* Ba₂Pb₃SrB₂N₆ in I4mm, No. 107: hybrid DFT (HSE06) median energy of the optical transitions 4.318 eV
* SnGeO3 in R-3: rev-vdW-DF2 median energy of the optical transitions 6.455 eV
* Ca2MgV2O8 in R-3m: DFT (r2SCAN) median energy of the optical transitions 7.458 eV
* BaGeN₂ in I4̄2d, No. 122: DFT (PBEsol) median energy of the optical transitions 6.164 eV
* CrSc₂O₆ in I4̄2m, No. 121: evGW0@PBEsol median energy of the optical transitions 8.799 eV
* BiCa₄Te₂Br in Cccm, No. 66: sX-LDA median energy of the optical transitions 4.567 eV
* BiScO₃ in P1̄, No. 2, neutral antisite scandium on the bismuth sublattice, 30-atom supercell: DFT (PBEsol) median energy of the optical transitions 6.130 eV
* beta-MoSi2 in P6222: optB86b-vdW median energy of the optical transitions 2.865 eV
* ordered LiCl₀.₇₅Br₀.₂₅ in Pm3̄m, No. 221: DFT (r2SCAN) median energy of the optical transitions 10.57 eV
* SnInO₃ in P3̄1m, No. 162: hybrid DFT (HSE06) median energy of the optical transitions 8.380 eV
* CoAsP in P21/c: optPBE-vdW median energy of the optical transitions 2.749 eV
* SnMgGeO₃ in Cm, No. 8: r2SCANh median energy of the optical transitions 6.212 eV